Simulation summary

Co2Ni3 in I4/mmm, (110) surface, 6.9 Å film by DFT-HSE06 => highest spin moment of any atom 2.259 μ_B
NiSiO₃ (nickel metasilicate) in C2/c, monoclinic, (0 0 1) surface, 7.3 Å film by r2SCAN+rVV10 => highest spin moment of any atom 1.690 μ_B
sigma-nickel(II) pyrophosphate(0 1 0) surface, 4.9 Å film by BEEF-vdW (remark: not the ground state) => highest spin moment of any atom 1.611 μ_B
UOS (uranium oxysulphide) in P4/nmm, tetragonal, (1 0 0) surface, 3.7 Å film by DFT-r2SCAN => highest spin moment of any atom 2.044 μ_B
thoreaulite (Ta₂SnO₆), Fe_Ta center, 1 in 8 by DFT-PBEsol (remark: doubtful: differences from other cells or methods may come from unequal k-meshes, smearings or other settings) => highest spin moment of any atom 1.843 μ_B
Ag2Cr2TiSe6 in P-31m by DFT-r2SCAN => highest spin moment of any atom 3.055 μ_B
Mg₄Mn₃CdS₄Te₄ in Cm, monoclinic by DFT-HSE06 => highest spin moment of any atom 4.524 μ_B, MgCdSTe–MgMnSTe mixing energy (Pmc21 endmembers as reference) -0.603 meV/atom
CuMoO₄ (copper(II) molybdate) in Cmcm, orthorhombic, (1 1 0) surface, 9.6 Å film by DFT-r2SCAN (remark: doubtful: differences from other cells or methods may come from unequal k-meshes, smearings or other settings) => highest spin moment of any atom 0.364 μ_B